Task: estimate the PBEsol on r²SCAN geometries result for Te_Pt at the (111) intrinsic stacking fault in platinum (Fm-3m) (remark: not checked against measurements).
Answer: E_seg at the site nearest the fault plane, negative for binding -0.298 eV

Task: estimate the transition-state theory on optB88-vdW//r²SCAN+rVV10 result for the reaction BCl3 → BCl2* + Cl* on Si(100)-(2×1), with one H on each dimer atom (1.18 nm² cell, gas at 10 Pa) (remark: r2SCAN+rVV10 missed its lab check on sticking probabilities; with estimated vibrations).
Answer: log10[k(250 °C)/s⁻¹] for the adsorbed precursor state reacting -5.4

Task: estimate the HSE06-D3(BJ) on r²SCAN+rVV10 geometries result for a single oxygen atom on a pristine suspended graphene membrane (remark: r2SCAN+rVV10 missed the one such barrier measured; bonds of the sheet break open; the atom probably desorbs more easily than it passes; partly strain, at r2SCAN+rVV10's lattice constant).
Answer: penetration barrier through the sheet from the landing site 5.25 eV

Q: What does r²SCAN+rVV10 give for a free-standing (101) slab of tetragonal (P42/nmc) HfO2 with 4 cation layers (bare slab, Miller indices for a 3.6 × 3.6 × 5.2 Å cell) (remark: not checked against measurements)?
A: The mean metal–ligand bond distance ⟨d⟩ in metal layer 1 numbered from the surface and averaged over the two faces is 2.155 angstrom and the mean metal–ligand bond distance ⟨d⟩ in metal layer 2 numbered from the surface and averaged over the two faces is 2.152 angstrom.

Task: estimate the RPBE + defect scattering theory result for interstitial Cl in RhSi (P213) (remark: not checked against measurements; only the initial slope, as a whole at.% may add far less; may not be converged with the cell's size; a host atom left its site as it relaxed).
Answer: residual resistivity per atomic percent in the dilute limit 620 μΩ cm per at.%

Task: estimate the r²SCAN result for a Zn atom (bonded to 4 O; 3.59 Å from the defect) at interstitial H (charge -1; as H on metal; nearest metals Zn at 1.7 Å, Zn at 1.8 Å, Zn at 2.7 Å, Zn at 3.1 Å and Zn at 3.2 Å) in In-Ga-Zn oxide (amorphous, 5:1:6 metal atomic ratio) (remark: not checked against measurements; a learned potential made the glass; usually not the lowest form at this charge; without the cell's charged background, about 0.2 eV higher per unit of positive charge; with the core hole its sign may differ).
Answer: Zn 1s binding energy shift in the initial-state approximation, relative to the Zn mean in the pristine film 0.08 eV and initial-state zinc 1s core-electron binding energy minus that of the same atom without the defect 0.00 eV

Q: What does transition-state theory on HSE06-D3(BJ)//r²SCAN+rVV10 give for the reaction NH2* + H* → NH* + H2(g) (elimination from an adsorbed fragment; the group's H leaves with the other site's H) at two neighbouring top atoms (In-NH2 and In-H) on otherwise hydrogen-covered InN(0001) surface (θ(H) = 3/4, in-plane cell area 1.30 nm²) (remark: not checked against measurements; the surface rearranged as it relaxed)?
A: The log10 of the rate coefficient for crossing the barrier, in s⁻¹, at 400 °C is -0.4, the log10 of the rate coefficient for crossing the barrier, in s⁻¹, at 550 °C is 2.1 and the log10 of the rate coefficient for crossing the barrier, in s⁻¹, at 700 °C is 3.8.

Q: What does r²SCAN+rVV10 give for SiMe2(NMe2)2 adsorbed on W(110), with half a layer of O in threefold hollows (2×1) (intact molecule, surface coverage 0.88 nm^-2)?
A: The shortest adsorbate–surface N–W distance is 2.37 angstrom, the shortest adsorbate–surface Si–O distance is 1.98 angstrom, the maximum change in Si–N bond length upon adsorption is 0.195 angstrom, the maximum change in C–N bond length upon adsorption is 0.047 angstrom and the maximum change in Si–C bond length upon adsorption is 0.032 angstrom.

Task: estimate the ωB97M-V//ωB97X-D3(BJ) result for gaseous MnCl2⁺ (cation of: manganese dichloride).
Answer: ground-state 2S + 1 value 5

Task: estimate the ωB97M-V/SMD//B3LYP-D4 with no outer waters result for the aqueous conversion of [MoO2(C4H4O5)(H2O)2] (distorted octahedral, singlet, ligand bound by 1 alcohol O and 1 carboxyl O, protonated at carboxyl O) to [MoO2(C4H5O5)(OH)] (octahedral, singlet, ligand bound by 1 alcohol OH and 2 carboxyl O, protonated at carboxyl O and coordinated alcohol O) (balanced by liquid water; ligand, in any protonation state: L-malate) (remark: not checked against measurements).
Answer: standard ΔG at 25 °C -6.9 kJ mol⁻¹

Q: What does optB88-vdW//rev-vdW-DF2 give for the surface reaction MoOF2_ads → MoF2_ads + O_ads on single-crystal Mo(111) (remark: the same calculation in rev-vdW-DF2 missed its lab check)?
A: The activation energy from the adsorbed reactant is 0.74 eV.

Task: estimate the LAK with a full core hole on r²SCAN geometries result for an O atom (neighbours Zn at 1.89 Å (which has 4 O), Zn at 1.91 Å (3 O), In at 2.07 Å (5 O); 2.46 Å from the defect) at an O vacancy (charge 0; the missing O was bonded to 1 In, 1 Ga and 1 Zn; nearest metals In at 1.4 Å, Ga at 1.6 Å, Zn at 2.3 Å, Zn at 2.8 Å and Zn at 3.0 Å) in InGaZnO4 with an amorphous structure (1 eV broadening, energies calibrated against the measured ZnO peak) (remark: such values missed their lab check; a learned potential made the glass).
Answer: photon energy at which the O K-edge absorption cross section first reaches 0.25 Mb 531.67 eV, absorption-weighted mean photon energy ⟨E⟩ at the O K edge from 528 to 548 eV 538.40 eV, location of the 1st of 3 maxima in the O K-edge absorption cross-section 533.2 eV, E_peak (O K-edge XAS, 2nd of 3 peaks) 535.5 eV and energy of the 3rd of 3 absorption maxima at the oxygen K edge 539.6 eV